First-principles data

1. the gas-phase dissociation Ru(O2CH)⁺ → Ru + O2CH⁺ (rearranged): ωB97M-V//ωB97X-D3(BJ) (remark: not checked against measurements; an atom's spin-orbit lowering may be too small) 0 K dissociation energy 3.66 eV
2. gas-phase dissociation TiCpF⁻ → TiF + Cp⁻: ωB97M-V//ωB97X-D3(BJ) (remark: not checked against measurements; a ground state's spin is unsure) 0 K dissociation energy 2.89 eV